Computed values

PBEsol+DMFT predicts that Co3Fe in P63/mmc has a largest lasting moment of a d shell in the paramagnet of 1.538 μB, a largest instantaneous moment of a d shell of 2.269 μB and a mass enhancement of the quasiparticles of 2.325.